Calculated properties

Formula	Case	Functional	Remark	Encounter complex energy relative to the infinitely separated molecule and glass [eV]
SiO2 (amorphous, low density)	reaction Si-O + HCl → Si-Cl + H-O of one molecule with one Si-O bond, one bond selected for low E_product, r = 1.64 Å, θ(Si–O–Si) = 134°, nearest neighbors of attacked Si: 4 O, of leaving O: 2 Si	rev-vdW-DF2 on r²SCAN+rVV10 geometries	not checked against measurements; the glass is a bond-switching model	-0.27
amorphous-phase SnO2	reaction Sn-O + H2O → Sn-OH + H-O of one molecule with one Sn-O bond, attack on the Sn of an SnO5 unit at one 2.05 Å bond chosen for a low saddle point, leaving O shared by 3 Sn at 106° and 126° to that bond	r²SCAN on r²SCAN+rVV10 geometries	not checked against measurements; a learned potential made the glass; other bonds change too; the search is unsure in glasses with a metal	-0.54
amorphous-phase HfSiO4	reaction Si-O + HBr → Si-Br + H-O of one molecule with one Si-O bond, at one 1.61 Å bond of the attacked SiO4 unit, selected for low transition-state energy, the leaving O bridging 1 Si and 1 Hf at an angle of 109°	r²SCAN on r²SCAN+rVV10 geometries	not checked against measurements; a learned potential made the glass; other bonds change too; the search is unsure in glasses with a metal; the molecule is no longer intact at the start	0.12
amorphous-phase HfAl2O5	reaction Hf-O + NH3 → Hf-NH2 + H-O of one molecule with one Hf-O bond, at one representative 2 Å Hf–O bond, attacked Hf coordinated by 7 O, leaving O by 1 Al and 2 Hf at 103° and 121° to that bond	r²SCAN on r²SCAN+rVV10 geometries	not checked against measurements; a learned potential made the glass; the search is unsure in glasses with a metal	1.00
amorphous GeSe2	reaction Se-Se + H2 → Se-H + H-Se of one molecule with one Se-Se bond, at one 2.41 Å bond picked for a low transition state, with the attacked Se bonded to 1 Ge and 1 Se, and the leaving Se to 1 Se and 1 Ge at an angle of 96° to the bond	rev-vdW-DF2 on r²SCAN+rVV10 geometries	not checked against measurements; a learned potential made the glass	0.15
amorphous-phase Ga2O3	reaction Ga-O + HF → Ga-F + H-O of one molecule with one Ga-O bond, one bond chosen as representative, 1.84 Å long, coordination 5 O at the attacked Ga and 3 Ga at the leaving O, angles to the bond at that O 99° and 129°	r²SCAN+rVV10	not checked against measurements; a learned potential made the glass; other bonds change too; the search is unsure in glasses with a metal	-0.79
amorphous-phase As2Se3	reaction As-Se + NH3 → As-NH2 + H-Se of one molecule with one As-Se bond, for cleavage of one 2.43 Å bond chosen for its low transition- and final-state energies, with attack on As bound to 3 Se and the leaving Se bridging 2 As at 91°	rev-vdW-DF2 on r²SCAN+rVV10 geometries	not checked against measurements; a learned potential made the glass	-0.24
amorphous-phase Zn2SiO4	reaction Si-O + NH3 → Si-NH2 + H-O of one molecule with one Si-O bond, one typical bond, r(Si–O) = 1.64 Å, CN(attacked Si) = 4 O, CN(leaving O) = 1 Si + 2 Zn, θ at O = 121°, 125° relative to the bond	r²SCAN on r²SCAN+rVV10 geometries	not checked against measurements; a learned potential made the glass; other bonds change too; the search is unsure in glasses with a metal	1.14
Si32C16O48H32 model of organosilicate glass (SiCOH) in which one bridge in four is CH2	reaction Si-C + H2S → Si-SH + H-C of one molecule with one Si-C bond, representative scissile bond of 1.84 Å, attacked Si center bearing 3 O and 1 C, departing C bearing 2 H and 2 Si, angled 110°, 110° and 110° from that bond	rev-vdW-DF2 on r²SCAN+rVV10 geometries	not checked against measurements; the glass is a bond-switching model	-0.48
SiBCN glass (H atomic fraction 8%, model stoichiometry Si28B24N54C8H10)	reaction B-C + CH3OH → B-OCH3 + H-C of one molecule with one B-C bond, one representative site: d(B–C) = 1.6 Å, attacked B neighbors 2 N + 1 C, leaving C neighbors 4 B, ∠B–C–B = 108°, 118°, 119° from this bond	rev-vdW-DF2 on r²SCAN+rVV10 geometries	not checked against measurements; the glass is a bond-switching model; this glass's gap and easiest reactions may be those of defects	-0.86
amorphous-phase ZrSiO4	reaction Si-O + NH3 → Si-NH2 + H-O of one molecule with one Si-O bond, one typical bond, r(Si–O) = 1.68 Å, CN(attacked Si) = 4 O, CN(leaving O) = 2 Si + 1 Zr, θ at O = 87°, 123° relative to the bond	r²SCAN on r²SCAN+rVV10 geometries	not checked against measurements; a learned potential made the glass; other bonds change too; the search is unsure in glasses with a metal	0.06
amorphous hydrogenated silicon carbide (a-SiC:H) containing 42 at.% hydrogen (Si40C44H60 model)	reaction Si-C + CH3OH → Si-OCH3 + H-C of one molecule with one Si-C bond, one representative site: d(Si–C) = 1.86 Å, attacked Si neighbors 1 H + 3 C, leaving C neighbors 4 Si, ∠Si–C–Si = 95°, 104°, 109° from this bond	rev-vdW-DF2 on r²SCAN+rVV10 geometries	not checked against measurements; the glass is a bond-switching model	0.61
amorphous-phase TiSi2O6	reaction Ti-O + NH3 → Ti-NH2 + H-O of one molecule with one Ti-O bond, attack on the Ti of an TiO4 unit at one 1.82 Å bond chosen for a low saddle point, leaving O shared by 2 Ti with a bridging angle of 131°	rev-vdW-DF2 on r²SCAN+rVV10 geometries	not checked against measurements; a learned potential made the glass; the search is unsure in glasses with a metal	-0.86
non-crystalline silicon oxycarbide containing 9 atom % C but no H (simulation cell Si42C10O64)	reaction Si-C + H2S → Si-SH + H-C of one molecule with one Si-C bond, one representative site: d(Si–C) = 1.93 Å, attacked Si neighbors 2 O + 2 C, leaving C neighbors 4 Si, ∠Si–C–Si = 108°, 111°, 127° from this bond	r²SCAN+rVV10	not checked against measurements; the glass is a bond-switching model	-0.44
amorphous-phase La2O3	reaction La-O + H2 → La-H + H-O of one molecule with one La-O bond, one scissile bond of 2.39 Å chosen for a low-energy transition state and product, 6 O around the attacked La, 3 La around the leaving O at 105° and 106° to the scissile bond	PBE0-D3(BJ) on r²SCAN+rVV10 geometries	not checked against measurements; a learned potential made the glass; the search is unsure in glasses with a metal	0.04
amorphous-phase GeS2	reaction Ge-S + H2 → Ge-H + H-S of one molecule with one Ge-S bond, attack on the Ge of an GeS4 unit at one 2.33 Å bond chosen for a low saddle point, leaving S shared by 3 Ge at 76° and 81° to that bond	rev-vdW-DF2 on r²SCAN+rVV10 geometries	not checked against measurements; a learned potential made the glass	-0.05
amorphous MgSiO3	reaction Mg-O + NH3 → Mg-NH2 + H-O of one molecule with one Mg-O bond, at one 1.97 Å bond picked for a low transition state, with the attacked Mg bonded to 4 O, and the leaving O to 1 Si and 2 Mg at angles of 91° and 141° to the bond	rev-vdW-DF2 on r²SCAN+rVV10 geometries	not checked against measurements; a learned potential made the glass; other bonds change too; the search is unsure in glasses with a metal	-0.73
amorphous SiOCN with 11% H (modelled as Si40O40N18C10H14)	reaction Si-N + HBr → Si-Br + H-N of one molecule with one Si-N bond, at one 1.73 Å bond picked as typical, with the attacked Si bonded to 3 O and 1 N, and the leaving N to 3 Si at angles of 115° and 122° to the bond	rev-vdW-DF2 on r²SCAN+rVV10 geometries	not checked against measurements; the glass is a bond-switching model	-0.44
amorphous-phase ZnSnO3	reaction Sn-O + H2O → Sn-OH + H-O of one molecule with one Sn-O bond, bond length 2.29 Å, site chosen for a low product, attacked atom Sn (6 O), leaving atom O (2 Zn, 2 Sn, at 97°, 102° and 133° to the bond)	r²SCAN+rVV10	not checked against measurements; a learned potential made the glass; the search is unsure in glasses with a metal	-0.59
fluorine-doped silicate glass (SiOF) with 7 at% F (Si36F8O68 supercell)	reaction Si-F + H2S → Si-SH + HF of one molecule with one Si-F bond, one bond (1.58 Å) selected as representative, nearest neighbors of the attacked Si: F 1.58 Å, O 1.60 Å, O 1.62 Å, O 1.62 Å, leaving F bonded to 1 Si	rev-vdW-DF2 on r²SCAN+rVV10 geometries	not checked against measurements; the glass is a bond-switching model	-0.41
amorphous-phase Na2Si2O5	reaction Na-O + NH3 → Na-NH2 + H-O of one molecule with one Na-O bond, single typical site, bond length 2.33 Å, first shell of target Na: 5 O, of leaving O: 1 Si and 3 Na, angles to the bond at O: 94°, 101°, 113°	r²SCAN on r²SCAN+rVV10 geometries	not checked against measurements; a learned potential made the glass; other bonds change too; the search is unsure in glasses with a metal	-0.13
amorphous TiO2	reaction Ti-O + CH3OH → Ti-OCH3 + H-O of one molecule with one Ti-O bond, at one 1.97 Å bond picked as typical, with the attacked Ti bonded to 6 O, and the leaving O to 3 Ti at angles of 102° and 145° to the bond	PBE0-D3(BJ) on r²SCAN+rVV10 geometries	not checked against measurements; a learned potential made the glass; other bonds change too; the search is unsure in glasses with a metal	1.47
amorphous-phase Si4O5N2	reaction Si-N + HBr → Si-Br + H-N of one molecule with one Si-N bond, single bond of length 1.75 Å chosen for a low saddle-point energy, nearest neighbours 2 O and 2 N for the attacked Si and 3 Si for the leaving N, angles to the bond at the latter 115° and 129°	r²SCAN on r²SCAN+rVV10 geometries	not checked against measurements; a learned potential made the glass	-0.10
amorphous InGaZnO4	reaction In-O + NH3 → In-NH2 + H-O of one molecule with one In-O bond, at one 2.19 Å bond picked as typical, with the attacked In bonded to 6 O, and the leaving O to 4 In at angles of 108°, 112° and 139° to the bond	r²SCAN+rVV10	not checked against measurements; a learned potential made the glass; the search is unsure in glasses with a metal	1.10